- slab model of the tetragonal Hf0.5Zr0.5O2 (001) surface (P42/nmc, free-standing, 6 cation layers), alternating Hf/Zr planes, coverage of 1 O_ads (peroxo) per 26 Å² per side, indexed to a 3.6 × 3.6 × 5.2 Å cell: r2SCAN+rVV10 (remark: not checked against measurements; the bare film is only metastable; it may have no barrier to the lower form; only metastable) reaction energy per O added to the bare film as a peroxide from O2 (negative if favourable) -0.072 eV, Δ(E_vac − E_VBM) relative to the bare film (bulk VBM, mean of the two faces) -0.02 eV
- freestanding (101)-oriented HfO2 thin film 8 cation layers thick, cut from the ferroelectric orthorhombic Pca2_1 phase, polar axis ∥ c, double-sided NH3 adsorption at 1 per 36 Å² per face: r2SCAN+rVV10 (remark: not checked against measurements; includes the effect of the field from its faces' net charge; the bare film is only metastable; it may have no barrier to the lower form; only metastable) ΔE_ads per NH3 vs. the bare slab (exothermic if negative) -1.894 eV
- slab model of the tetragonal ZrO2 (110) surface (P42/nmc, free-standing, 6 cation layers), planes indexed using lattice constants 3.6, 3.6, 5.2 Å, surface oxygen replaced by NH, 2 on each face of the 26 Å² cell: one-shot HSE06 on r2SCAN+rVV10 orbitals and geometries (remark: not checked against measurements; the bare film is only metastable; it may have no barrier to the lower form; only metastable) reaction energy relative to the bare film per O replaced by NH, with NH3 consumed and H2O released (negative if favorable) 0.826 eV
- freestanding ZnO thin film with (0001) orientation and 6 cation layers derived from the wurtzite structure (P63mc), 2×2 supercell, 3 OH⁻ adsorbed on the positive surface and as many H⁺ on the negative surface per 36 Å² cell: PBEsol on r2SCAN+rVV10 geometries (remark: not checked against measurements; unsure, as the film's gap is nearly or fully closed in r2SCAN+rVV10; includes the effect of the field from its faces' net charge; the bare film is only metastable) ΔE_rxn per pair of charges added to the faces (clean-slab reference, H2O consumed, exothermic if negative) -1.364 eV
- substrate-free film with 6 layers of cations cut parallel to (001) from a theta-phase Al2O3 crystal (C2/m), O-rich ending with 1 added O per face as peroxide per 34 Å² cell, 2×1, hkl relative to a 11.8 Å × 2.9 Å × 5.6 Å cell: one-shot HSE06 on r2SCAN+rVV10 orbitals and geometries (remark: not checked against measurements) reaction energy per O added to the bare film as a peroxide from O2 (negative if favourable) -0.282 eV, Δ(E_vac − E_VBM) relative to the bare film (bulk VBM, mean of the two faces) -2.53 eV
- a free-standing (0001) film of 6 cation layers cut from wurtzite (P63mc) AlN, 2×2 cell, with 4 × (Cl⁻ added on the positive face and H⁺ added on the negative face) per 33 Å² cell: LDA on r2SCAN+rVV10 geometries (remark: not checked against measurements; unsure, as the film's gap is nearly or fully closed in r2SCAN+rVV10; includes the effect of the field from its faces' net charge; the bare film is only metastable) ΔE_rxn per pair of charges added to the faces (clean-slab reference, HCl consumed, exothermic if negative) -3.666 eV